With DFT-PBEsol, we obtain for a neutral missing F atom (site 1 of 6) in a sheet of CaSb2F12 (30-atom host supercell) a thickness between the outermost atoms of 7.587 angstrom, an average outward breathing displacement of the defect's nearest neighbours of -0.066 angstrom and a displacement d_max of the most displaced host atom of 0.402 angstrom.
Calculations on a neutral S vacancy (site 1 of 3) in a sheet of Pt2S3Se (36-atom cell) with hybrid DFT (HSE06) yield a thickness between the outermost atoms of 2.787 angstrom, an average outward breathing displacement of the defect's nearest neighbours of -0.024 angstrom and a displacement d_max of the most displaced host atom of 0.096 angstrom.
With DFT (r2SCAN), we obtain for a neutral W vacancy in a sheet of WMoSeTe3 (36-atom cell) a thickness between the outermost atoms of 3.754 angstrom, an average outward breathing displacement of the defect's nearest neighbours of -0.102 angstrom and a displacement d_max of the most displaced host atom of 0.498 angstrom.
With DFT-PBEsol, we obtain for a neutral Mo-on-Se antisite (next to 2 Mo and 1 W) in a sheet of WMo2Se6 (27-atom cell) a thickness between the outermost atoms of 3.625 angstrom, an average outward breathing displacement of the defect's nearest neighbours of -0.017 angstrom and a displacement d_max of the most displaced host atom of 0.127 angstrom.
Calculations on a neutral missing I atom in a sheet of CoTeI (36-atom host supercell) with DFT-PBEsol yield a thickness between the outermost atoms of 2.934 angstrom, an average outward breathing displacement of the defect's nearest neighbours of 0.096 angstrom and a displacement d_max of the most displaced host atom of 0.113 angstrom.
With DFT (r2SCAN), we obtain for a neutral missing O atom (1-fold site) in a sheet of CoTeMoO6 (36-atom host supercell) (remark: not the ground state) a thickness between the outermost atoms of 7.630 angstrom, an average outward breathing displacement of the defect's nearest neighbours of -0.031 angstrom and a displacement d_max of the most displaced host atom of 3.209 angstrom.
With DFT (r2SCAN), we obtain for a neutral Cu-on-Te antisite in a sheet of Cu2TeCl6 (36-atom host supercell) a thickness between the outermost atoms of 3.115 angstrom, an average outward breathing displacement of the defect's nearest neighbours of -0.191 angstrom and a displacement d_max of the most displaced host atom of 0.320 angstrom.
With DFT (r2SCAN), we obtain for a neutral missing Se atom in a sheet of ordered HfS1.6Se0.4 (30-atom host supercell) a thickness between the outermost atoms of 3.246 angstrom, an average outward breathing displacement of the defect's nearest neighbours of 0.364 angstrom and a displacement d_max of the most displaced host atom of 0.369 angstrom.
Calculations on a neutral missing Mn atom in a sheet of TiMn2S6 (27-atom host supercell) with DFT (r2SCAN) yield a thickness between the outermost atoms of 2.955 angstrom, an average outward breathing displacement of the defect's nearest neighbours of -0.288 angstrom and a displacement d_max of the most displaced host atom of 1.718 angstrom.
With hybrid DFT (HSE06), we obtain for a neutral missing Se atom (3-fold site) in a sheet of ScSe2 (36-atom host supercell) a thickness between the outermost atoms of 4.096 angstrom, an average outward breathing displacement of the defect's nearest neighbours of 0.480 angstrom and a displacement d_max of the most displaced host atom of 1.075 angstrom.
With DFT-PBEsol, we obtain for a neutral I vacancy in a sheet of UNI (24-atom cell) a thickness between the outermost atoms of 6.145 angstrom, an average outward breathing displacement of the defect's nearest neighbours of 0.001 angstrom and a displacement d_max of the most displaced host atom of 0.059 angstrom.
With hybrid DFT (HSE06), we obtain for a neutral missing S atom (site 5 of 5) in a sheet of WMo2S5Te (27-atom host supercell) a thickness between the outermost atoms of 3.551 angstrom, an average outward breathing displacement of the defect's nearest neighbours of -0.021 angstrom and a displacement d_max of the most displaced host atom of 0.076 angstrom.
With DFT (r2SCAN), we obtain for a neutral missing In atom in a sheet of ordered In0.25Ga0.75Se (32-atom host supercell) a thickness between the outermost atoms of 5.058 angstrom, an average outward breathing displacement of the defect's nearest neighbours of -0.450 angstrom and a displacement d_max of the most displaced host atom of 1.332 angstrom.
With DFT (r2SCAN), we obtain for a neutral missing Al atom in a sheet of AlOCl (aluminum chloride oxide) (24-atom host supercell) a thickness between the outermost atoms of 5.676 angstrom, an average outward breathing displacement of the defect's nearest neighbours of 0.131 angstrom and a displacement d_max of the most displaced host atom of 1.030 angstrom.
With DFT-PBEsol, we obtain for a (001)-oriented film of PbF3 (thickness ≈ 9 Å, Br substituted for the outermost F) (remark: doubtful) a thickness between the outermost atoms of 9.859 angstrom.
Calculations on a neutral missing Br atom (next to 1 Ca and 2 Pb) in a sheet of CaPb2Br6 (27-atom host supercell) with hybrid DFT (HSE06) yield a thickness between the outermost atoms of 3.528 angstrom, an average outward breathing displacement of the defect's nearest neighbours of -0.068 angstrom and a displacement d_max of the most displaced host atom of 0.410 angstrom.
With DFT-PBEsol, we obtain for a Se atom occupying a Cl lattice site in a sheet of ZrBrCl (8.33% Se-doped) a thickness between the outermost atoms of 3.786 angstrom, a ⟨d⟩ from the doped site to its 3 NNs of 2.632 angstrom and a ΔA_atom/A_atom of 1.410 %.
With DFT (r2SCAN), we obtain for a neutral missing Ga atom (site 1 of 6) in a sheet of Ga6Se5S (36-atom host supercell) a thickness between the outermost atoms of 4.947 angstrom, an average outward breathing displacement of the defect's nearest neighbours of -0.465 angstrom and a displacement d_max of the most displaced host atom of 0.818 angstrom.
With DFT-PBEsol, we obtain for a neutral Nb vacancy in a sheet of MnNb2S6 (27-atom cell) (remark: not the ground state) a thickness between the outermost atoms of 3.616 angstrom, an average outward breathing displacement of the defect's nearest neighbours of -0.071 angstrom and a displacement d_max of the most displaced host atom of 1.454 angstrom.
With DFT (r2SCAN), we obtain for a neutral Ti-on-Te antisite (next to 3 Hf) in a sheet of Hf2TiSe2Te4 (27-atom cell) a thickness between the outermost atoms of 3.779 angstrom, an average outward breathing displacement of the defect's nearest neighbours of 0.328 angstrom and a displacement d_max of the most displaced host atom of 0.387 angstrom.
With DFT (r2SCAN), we obtain for a neutral missing Te atom (next to 3 Sb) in a sheet of ScSbSe2Te (30-atom host supercell) a thickness between the outermost atoms of 6.843 angstrom, an average outward breathing displacement of the defect's nearest neighbours of -0.178 angstrom and a displacement d_max of the most displaced host atom of 0.377 angstrom.
With HSE06+D3, we obtain for a 2D form of H3CdSI3 (P1) (4L) a thickness between the outermost atoms of 20.36 angstrom and an average interlayer distance d of 5.596 angstrom.
With hybrid DFT (HSE06), we obtain for a neutral Pd vacancy in a sheet of Pt3PdSe8 (48-atom cell) a thickness between the outermost atoms of 3.625 angstrom, an average outward breathing displacement of the defect's nearest neighbours of -0.111 angstrom and a displacement d_max of the most displaced host atom of 0.637 angstrom.
With DFT (r2SCAN), we obtain for a neutral V-on-Te antisite (next to 3 Mn) in a sheet of VMn3Te8 (36-atom cell) a thickness between the outermost atoms of 3.474 angstrom, an average outward breathing displacement of the defect's nearest neighbours of 0.578 angstrom and a displacement d_max of the most displaced host atom of 0.590 angstrom.
Calculations on a sheet of CrPO5 (P4/n) (1 layer) with r2SCAN+rVV10 (remark: doubtful) yield a thickness between the outermost atoms of 5.835 angstrom.
With DFT (r2SCAN), we obtain for a Sb atom occupying a Se lattice site (site 4 of 6) in a sheet of Hf4ZrS4Se6 (8.33% Sb-doped) a thickness between the outermost atoms of 3.651 angstrom, a ⟨d⟩ from the doped site to its 3 NNs of 2.935 angstrom and a ΔA_atom/A_atom of -0.448 %.
With DFT (r2SCAN), we obtain for a neutral missing S atom in a sheet of HfZrS2Te2 (36-atom host supercell) a thickness between the outermost atoms of 3.780 angstrom, an average outward breathing displacement of the defect's nearest neighbours of 0.437 angstrom and a displacement d_max of the most displaced host atom of 0.439 angstrom.
Calculations on a (111)-oriented film of TaH2 (tantalum dihydride) (thickness ≈ 10 Å, N substituted for the outermost H) with DFT-PBEsol yield a thickness between the outermost atoms of 9.607 angstrom and a distance from a substituted site to the nearest host atom in the film of 2.018 angstrom.
Calculations on a Li atom occupying a Ge lattice site (3-fold site) in a sheet of ordered GeSe0.5Te0.5 (25% Li-doped) with DFT-PBEsol yield a thickness between the outermost atoms of 3.091 angstrom, a ⟨d⟩ from the doped site to its 3 NNs of 2.798 angstrom and a ΔA_atom/A_atom of -7.582 %.
Calculations on a neutral missing S atom (next to 2 Mo and 1 W) in a sheet of ZrWMoS6 (27-atom host supercell) with DFT (r2SCAN) yield a thickness between the outermost atoms of 3.296 angstrom, an average outward breathing displacement of the defect's nearest neighbours of -0.028 angstrom and a displacement d_max of the most displaced host atom of 0.127 angstrom.
With DFT (r2SCAN), we obtain for a neutral S vacancy (next to 2 Mo and 1 Ta) in a sheet of TaMo2S6 (27-atom cell) a thickness between the outermost atoms of 3.164 angstrom, an average outward breathing displacement of the defect's nearest neighbours of 0.137 angstrom and a displacement d_max of the most displaced host atom of 0.421 angstrom.
Calculations on a neutral missing Sc atom in a sheet of Sc2CF2 (35-atom host supercell) with DFT-PBEsol yield a thickness between the outermost atoms of 4.937 angstrom, an average outward breathing displacement of the defect's nearest neighbours of 0.250 angstrom and a displacement d_max of the most displaced host atom of 0.430 angstrom.